Task: estimate the DFT-PBEsol result for Ba4ZnCd (Cmmm) (-3% biaxial strain in the (001) plane) (remark: without LO-TO splitting).
Answer: top zone-centre optical mode 110 1/cm

Task: estimate the DFT-PBEsol result for Sc$_{4}$Zn$_{3}$AgSn$_{4}$ (Imm2, orthorhombic).
Answer: lowest optical-branch frequency at the BZ center (negative for an imaginary mode) -62.63 1/cm